Calculated properties

At the G0W0@ωB97X-D3(BJ)//ωB97X-D3(BJ) level, gaseous GaH(OH2) (name: aquahydridogallium) shows an IE of occupied level 1, numbered from the top with degenerate levels merged of 7.6 eV.
At the G0W0@ωB97X-D3(BJ)//ωB97X-D3(BJ) level, gaseous Cu(nacnac)(NH3) (name: ammine(N,N'-dimethyl-2,4-pentanediiminato)copper) (remark: not checked against measurements) shows an IE of occupied level 1, numbered from the top with degenerate levels merged of 6.2 eV, an IE of occupied level 2, numbered from the top with degenerate levels merged of 6.2 eV, an IE of occupied level 3, numbered from the top with degenerate levels merged of 7.0 eV, an IE of occupied level 4, numbered from the top with degenerate levels merged of 7.4 eV, an IE of occupied level 5, numbered from the top with degenerate levels merged of 7.8 eV and an IE of occupied level 6, numbered from the top with degenerate levels merged of 9.5 eV.
According to G0W0@ωB97X-D3(BJ)//ωB97X-D3(BJ), gaseous TiF4(NH3) (name: amminetetrafluorotitanium) (remark: not checked against measurements) has an IE of occupied level 1, numbered from the top with degenerate levels merged of 13.0 eV, an IE of occupied level 2, numbered from the top with degenerate levels merged of 14.2 eV, an IE of occupied level 3, numbered from the top with degenerate levels merged of 14.6 eV, an IE of occupied level 4, numbered from the top with degenerate levels merged of 15.1 eV, an IE of occupied level 5, numbered from the top with degenerate levels merged of 15.7 eV and an IE of occupied level 6, numbered from the top with degenerate levels merged of 16.0 eV.
At the G0W0@ωB97X-D3(BJ)//ωB97X-D3(BJ) level, gaseous GeOBr2 (name: dibromooxogermanium) shows an IE of occupied level 1, numbered from the top with degenerate levels merged of 10.8 eV, an IE of occupied level 2, numbered from the top with degenerate levels merged of 11.1 eV, an IE of occupied level 3, numbered from the top with degenerate levels merged of 11.7 eV, an IE of occupied level 4, numbered from the top with degenerate levels merged of 12.0 eV, an IE of occupied level 5, numbered from the top with degenerate levels merged of 12.0 eV and an IE of occupied level 6, numbered from the top with degenerate levels merged of 12.9 eV.
According to G0W0@ωB97X-D3(BJ)//ωB97X-D3(BJ), gaseous Rh(C5Me5) (name: (pentamethylcyclopentadienyl)rhodium) (remark: not checked against measurements) has an IE of occupied level 1, numbered from the top with degenerate levels merged of 5.8 eV, an IE of occupied level 2, numbered from the top with degenerate levels merged of 6.9 eV, an IE of occupied level 3, numbered from the top with degenerate levels merged of 7.4 eV, an IE of occupied level 4, numbered from the top with degenerate levels merged of 7.7 eV, an IE of occupied level 5, numbered from the top with degenerate levels merged of 8.0 eV and an IE of occupied level 6, numbered from the top with degenerate levels merged of 8.2 eV.
According to G0W0@ωB97X-D3(BJ)//ωB97X-D3(BJ), gaseous RuO(OH) (name: hydroxooxoruthenium) (remark: not checked against measurements; a ground state's spin is unsure) has an IE of occupied level 1, numbered from the top with degenerate levels merged of 8.0 eV, an IE of occupied level 2, numbered from the top with degenerate levels merged of 9.2 eV, an IE of occupied level 3, numbered from the top with degenerate levels merged of 9.7 eV, an IE of occupied level 4, numbered from the top with degenerate levels merged of 12.4 eV, an IE of occupied level 5, numbered from the top with degenerate levels merged of 13.5 eV and an IE of occupied level 6, numbered from the top with degenerate levels merged of 14.1 eV.
At the G0W0@ωB97X-D3(BJ)//ωB97X-D3(BJ) level, gaseous ZrF(OH)2 (name: fluorodihydroxozirconium) (remark: not checked against measurements) shows an IE of occupied level 1, numbered from the top with degenerate levels merged of 6.9 eV, an IE of occupied level 2, numbered from the top with degenerate levels merged of 12.1 eV, an IE of occupied level 3, numbered from the top with degenerate levels merged of 12.5 eV, an IE of occupied level 4, numbered from the top with degenerate levels merged of 14.2 eV, an IE of occupied level 5, numbered from the top with degenerate levels merged of 14.7 eV and an IE of occupied level 6, numbered from the top with degenerate levels merged of 16.7 eV.
According to G0W0@ωB97X-D3(BJ)//ωB97X-D3(BJ), gaseous Mo(PF3)2 (name: bis(trifluorophosphine)molybdenum) (remark: not checked against measurements; a ground state's spin is unsure) has an IE of occupied level 1, numbered from the top with degenerate levels merged of 7.3 eV, an IE of occupied level 2, numbered from the top with degenerate levels merged of 7.8 eV, an IE of occupied level 3, numbered from the top with degenerate levels merged of 8.1 eV, an IE of occupied level 4, numbered from the top with degenerate levels merged of 8.3 eV, an IE of occupied level 5, numbered from the top with degenerate levels merged of 8.8 eV and an IE of occupied level 6, numbered from the top with degenerate levels merged of 12.1 eV.